Calculated properties

Within PBE+D3(BJ), a 2D sheet of NbOS (two layers, parallel, O over a hollow) (remark: doubtful) is found to have an E_vac − E_F of 6.0 eV.